rock salt lead monoselenide (Fm-3m), W_Pb center; DD-RSH-CAM; closest tungsten–selenium distance, charge state +1 2.63 Å; off-center displacement of W (charge state +1) 0.05 Å
monoclinic hafnium dioxide, O_i–H_i center, spin state with total moment 1 μB for defect charge +2 and 0 μB for defect charge +1, metastable form of the defect at charge +1; HSE06 + one-dimensional multiphonon theory (remark: the pair isn't bound at some charges; one vibration describes it poorly; one charge is only metastable; the host also self-traps holes; from an extrapolated curve; such values missed their lab check badly, and real capture can be far faster); direct nonradiative multiphonon hole capture cross section at T = 300 K, initial charge state +1 1.9e-18 cm²; direct nonradiative multiphonon hole capture cross section at T = 150 K, initial charge state +1 4.6e-20 cm²; direct nonradiative multiphonon hole capture cross section at T = 450 K, initial charge state +1 1.1e-17 cm²; direct multiphonon rate coefficient for hole capture at T = 300 K into the defect with initial charge q = +1 1.2e-11 cm³/s; thermal activation energy of σp near 300 K, hole capture by the defect in charge state +1 0.12 eV